According to PET-OMAD-S (machine-learned potential), orthorhombic Rh₅Hf in Cmmm, No. 65 (+1.5% biaxial strain in the (100) plane) has an atomic volume of 15 A^3/atom.
At the rigid-ion Morse (force field) level, trigonal Zn₂MgO₃ in P-3m1, No. 164 (+0.8% biaxial strain in the (0001) plane) shows an atomic volume of 9 A^3/atom.